DFT results

| Formula | Symmetry | Method | Result |
|---|---|---|---|
| F6MnRb2V | No. 225 | r2SCAN+U | m*_DOS (electrons) 0.31 mₑ; CB effective density of states at 300 K 4.4e+18 per cm³; energy of the next same-spin conduction band above the lowest conduction band 2.10 eV; ΔE from CBM to opposite-spin CBM 0.18 eV; mh 20 mₑ; valence-band density-of-states effective mass 28 mₑ |
| AmK5O6 | No. 12 | r2SCAN meta-GGA | m*_DOS (electrons) 17 mₑ; CB effective density of states at 300 K 1.8e+21 per cm³; energy of the next same-spin conduction band above the lowest conduction band 0.00 eV; ΔE from CBM to opposite-spin CBM 0.93 eV; mh 10 mₑ; valence-band density-of-states effective mass 6.9 mₑ |
| C2H7BaO8P | No. 14 | r2SCAN+rVV10 | m*_DOS (electrons) 13 mₑ; CB effective density of states at 300 K 1.2e+21 per cm³; ΔE to next CB 0.00 eV; mh 6.3 mₑ; valence-band density-of-states effective mass 7.2 mₑ; VB effective density of states at 300 K 4.9e+20 per cm³ |
| EuGe2K4Se6 | No. 5 | r2SCAN+rVV10 | m*_DOS (electrons) 0.74 mₑ; CB effective density of states at 300 K 1.6e+19 per cm³; energy of the next same-spin conduction band above the lowest conduction band 0.62 eV; ΔE from CBM to opposite-spin CBM 0.02 eV; valence-band density-of-states effective mass 29 mₑ; VB effective density of states at 300 K 4e+21 per cm³ |
| CeGdZn2As2O2 | P4mm | r2SCAN meta-GGA | m*_DOS (electrons) 0.39 mₑ; CB effective density of states at 300 K 6.1e+18 per cm³; energy of the next same-spin conduction band above the lowest conduction band 0.59 eV; ΔE from CBM to opposite-spin CBM 0.17 eV; mh 13 mₑ; valence-band density-of-states effective mass 8.2 mₑ |
| KRhHCl6 | P1 | r2SCAN+rVV10 | m*_DOS (electrons) 2.4 mₑ; CB effective density of states at 300 K 9.5e+19 per cm³; energy of the next same-spin conduction band above the lowest conduction band 1.70 eV; mh 6.9 mₑ; valence-band density-of-states effective mass 9.6 mₑ; VB effective density of states at 300 K 7.4e+20 per cm³ |
| TlPaBr6 | C2/m | r2SCAN+rVV10 | m*_DOS (electrons) 33 mₑ; CB effective density of states at 300 K 4.7e+21 per cm³; ΔE to next CB 0.12 eV; mh 2.4 mₑ; hole mass mh along the layers 4.7 mₑ; valence-band density-of-states effective mass 3.7 mₑ |
| Br4Fr2Mn | No. 11 | r2SCAN+U+rVV10 | m*_DOS (electrons) 0.35 mₑ; CB effective density of states at 300 K 5.2e+18 per cm³; energy of the next same-spin conduction band above the lowest conduction band 0.42 eV; mh 4.1 mₑ; valence-band density-of-states effective mass 5.3 mₑ; VB effective density of states at 300 K 3.1e+20 per cm³ |
| BO4V | No. 2 | r2SCAN meta-GGA | m*_DOS (electrons) 10 mₑ; CB effective density of states at 300 K 8.4e+20 per cm³; ΔE to next CB 0.03 eV; mh 6.0 mₑ; valence-band density-of-states effective mass 5.3 mₑ; VB effective density of states at 300 K 3e+20 per cm³ |
| Br3Cl3Np2 | No. 174 | r2SCAN+rVV10 | m*_DOS (electrons) 34 mₑ; CB effective density of states at 300 K 4.9e+21 per cm³; energy of the next same-spin conduction band above the lowest conduction band 0.00 eV; valence-band density-of-states effective mass 32 mₑ; VB effective density of states at 300 K 4.6e+21 per cm³; VB1–VB2 splitting in the spin channel of the VBM 0.00 eV |
| Lu2MnO6Ti | No. 14 | r2SCAN+U | m*_DOS (electrons) 3.0 mₑ; CB effective density of states at 300 K 1.3e+20 per cm³; energy of the next same-spin conduction band above the lowest conduction band 0.06 eV; mh 8.7 mₑ; valence-band density-of-states effective mass 12 mₑ; VB effective density of states at 300 K 1e+21 per cm³ |
| As4Ba2Ga2Sr | No. 12 | r2SCAN+rVV10 | m*_DOS (electrons) 0.72 mₑ; CB effective density of states at 300 K 1.5e+19 per cm³; ΔE to next CB 0.77 eV; mh 0.57 mₑ; valence-band density-of-states effective mass 1.0 mₑ; VB effective density of states at 300 K 2.6e+19 per cm³ |
| Nd4O11Re2 | No. 86 | r2SCAN meta-GGA | m*_DOS (electrons) 13 mₑ; CB effective density of states at 300 K 1.2e+21 per cm³; ΔE to next CB 0.00 eV; mh 13 mₑ; valence-band density-of-states effective mass 11 mₑ; VB effective density of states at 300 K 8.9e+20 per cm³ |
| Cl3F2Rb2Sb | No. 2 | r2SCAN+rVV10 | m*_DOS (electrons) 2.2 mₑ; CB effective density of states at 300 K 8.2e+19 per cm³; ΔE to next CB 0.41 eV; mh 4.9 mₑ; valence-band density-of-states effective mass 7.2 mₑ; VB effective density of states at 300 K 4.9e+20 per cm³ |
| KO8S2V | No. 148 | r2SCAN+U | m*_DOS (electrons) 5.2 mₑ; CB effective density of states at 300 K 3e+20 per cm³; energy of the next same-spin conduction band above the lowest conduction band 1.99 eV; ΔE from CBM to opposite-spin CBM 1.31 eV; mh 6.1 mₑ; valence-band density-of-states effective mass 8.9 mₑ |
| CoI4Li2 | No. 121 | r2SCAN+U+rVV10 | m*_DOS (electrons) 12 mₑ; CB effective density of states at 300 K 1e+21 per cm³; energy of the next same-spin conduction band above the lowest conduction band 0.00 eV; mh 2.3 mₑ; valence-band density-of-states effective mass 2.7 mₑ; VB effective density of states at 300 K 1.1e+20 per cm³ |